4H-SiC (P63mc), C on Si's site next to vanadium (V, which isn't a vacancy) on Si's site, 4H polytype, charge +1, on the Si site with 4 C at 1.88 to 1.89 Å and the Si site with 4 C at 1.89 to 1.90 Å, atom: V with 4 C at 1.91 to 1.97 Å, part of the defect
functional: HSE06 ΔSCF on r²SCAN geometries
remark: such values missed their lab check, which had only other elements
V 2p core-level binding-energy shift relative to vanadium (V) on the Si site at charge +1: -0.08 eV